First-principles data

crystal & symmetry & functional & formation energy per atom [eV/atom] \\
\hline
HfCu3Se4 & P-43m & HSE06 & -0.63 \\